Calculated properties

We ran r²SCAN+rVV10 on 4H-SiC(11-20) with 7.5 HCl nm⁻² adsorbed on the initially clean surface (lateral cell area of 1.07 nm²) (remark: from a provisional projection) and found that its mean ICOHP of the intact back bonds to C before the modification (surface Si bonded to 1 Cl of the added atoms) is -8.54 eV and its mean ICOHP of the intact back bonds to C after the modification (surface Si bonded to 1 Cl of the added atoms) is -7.25 eV.